Calculated properties

CdSbSnBr (space group Pmmn)
functional: DFT-r2SCAN
D(E) averaged from about 0.2 eV below to about 0.2 eV above EF: 0.243 states/eV per atom

ZrRuBi (space group P-62m), at 8 GPa
functional: SCAN
D(E) averaged from about 0.2 eV below to about 0.2 eV above EF: 0.592 states/eV per atom

Pd2Zn3 (space group P4/mmm), on the lattice of Pd2Cu3
functional: DFT (LDA)
D(E) averaged from about 0.2 eV below to about 0.2 eV above EF: 0.273 states/eV per atom

Sr2FeNiO6 (space group P4/mmm)
functional: DFT-PBE
D(E) averaged from about 0.2 eV below to about 0.2 eV above EF: 0.612 states/eV per atom
highest spin moment of any atom: 2.674 μB